DFT results

NbPt2Cu [P4/mmm] / r2SCAN / ε′(633 nm): -8.8 / imaginary part of the dielectric function at 633 nm: 26
tetragonal Ni₂Rh₉Cu [P4/mmm] / r2SCAN / net spin moment: 0.6 μ_B/atom
ScV2Al20 [Fd-3m] / r2SCAN / avg. Bader charge (Sc): 1.46 e / avg. Bader charge (V): -0.50 e / avg. Bader charge (Al): -0.02 e
tetragonal Sr₂Ag₃Al₄Si [P4̄m2] / r2SCAN / volumetric mass density: 4.91 g/cc
CsAgBeF4 [P21/m] / r2SCAN / n-type DOS effective mass: 0.70 mₑ / effective conduction band density of states (300 K): 1.5e+19 cm^-3 / gap to the next-higher conduction band: 3.02 eV / hole effective mass mh*: 3.3 mₑ / mh* (DOS): 14 mₑ / effective density of states in the valence band at 300 K: 1.3e+21 cm^-3
orthorhombic Ag₃PtBr₈ [C222] / r2SCAN+rVV10 / V/N: 27 Å3/atom
orthorhombic Sc₂RhPtGa₄ [Amm2] / r2SCAN (remark: metallic, and in good metals electrons carry most of the heat) / ratio of bulk modulus to shear modulus: 2.67 / vl: 4.79 km s⁻¹ / transverse speed of sound: 2.39 km s⁻¹ / mean sound velocity vm: 2.69 km s⁻¹ / TD: 313 K / theoretical minimum κL: 0.82 W m-1 K-1
monoclinic Rb₂CaHfTe₄ [P2/m] / r2SCAN+rVV10 / V/N: 35 Å3/atom
orthorhombic Pt₅Cu₆Zn [Immm] / r2SCAN / product of resistivity and electron mean free path along the least favourable axis: 14.5 ×10⁻¹⁶ Ω m²
tetragonal LaRh₂GeSi [I4mm] / r2SCAN / optical absorption per unit volume of a small spherical particle in water between 400 and 700 nm: 17 μm²/μm³ / optical absorption per unit volume of a small spherical particle in water between 700 and 1350 nm: 7.0 μm²/μm³
Fr2MnTe2 [Ibam] / r2SCAN / mean Mn spin moment together with the spin it induces in its surroundings: 4.89 μ_B
tetragonal CoPt₉Cu₂ [P4/mmm] / r2SCAN / shear modulus of elasticity: 83.1 GPa / Young's modulus of elasticity: 224 GPa / Poisson ratio (ν): 0.35 / volumetric mass density: 18.6 g/cc / bulk modulus: 245 GPa / universal anisotropy: 0.37
triclinic Li₂Ga₃VO₈ [P1] / r2SCAN / energy above the convex hull: 110 meV/atom / atomisation energy per atom: 4.99 eV atom⁻¹ / volumetric mass density: 3.69 g/cc
cubic Ho₄IrIn [F4̄3m] / r2SCAN / ε′(633 nm): 1.9 / imaginary part of the dielectric function at 633 nm: 14
ZnNiTiO4 [Imma] / r2SCAN+U / V/N: 11 Å3/atom
orthorhombic Cs₂Co₂Mo₃O₁₂ [P2₁2₁2₁] / r2SCAN+U / cesium 5p occupation number per atom: 6.0 / Cs 5p-band center vs. VBM (occupied states): -7.11 eV / cobalt 3d occupation number per atom: 7.1 / Co 3d-band center vs. VBM (occupied states): -2.28 eV / molybdenum 4d occupation number per atom: 3.4 / Mo 4d-band center vs. VBM (occupied states): -4.45 eV
tetragonal Zn₆Sb [P4/mmm] / r2SCAN / product of resistivity and electron mean free path along the least favourable axis: 9.65 ×10⁻¹⁶ Ω m²
rhombohedral NiSc₇Br₁₂ [R3̄] / r2SCAN+rVV10 / avg. Bader charge (Ni): -2.66 e / avg. Bader charge (Sc): 1.64 e / avg. Bader charge (Br): -0.74 e
monoclinic CdV₂O₆ [C2/m] / r2SCAN with spin–orbit coupling / spin-splitting energy ΔE (VB): 0.00 meV / coefficient α of the SOC-induced valence-band spin splitting: 0.00 eV Å / conduction-electron spin splitting: 0.00 meV / CB spin-splitting coefficient α: 0.00 eV Å
LaAg8Ga4 [I4/mmm] / r2SCAN / reflectivity for light of wavelength 450 nm: 63 % / reflectivity for light of wavelength 550 nm: 68 % / reflectivity for light of wavelength 633 nm: 69 % / reflectivity for light of wavelength 650 nm: 70 %
orthorhombic Sn₂Se₃S [Pmn2₁] / r2SCAN with spin–orbit coupling / spin-splitting energy ΔE (VB): 8 meV / conduction-electron spin splitting: 0.00 meV / CB spin-splitting coefficient α: 0.08 eV Å
Al2CrS4 [I-4] / r2SCAN with spin–orbit coupling / MCA constant: 0.41 MJ/m³ / E_MAE: 0.39 meV per magnetic atom
monoclinic C₁₃H₂₁NO₂S₂ [P2₁] / HSE06 / computed lowest direct bandgap: 5.09 eV / computed band gap with SOC: 5.03 eV
Ni6Rh5Cu [Cmmm] / r2SCAN / Ni–Cu nearest-neighbor distance: 2.56 Å / Ni–Rh nearest-neighbor distance: 2.56 Å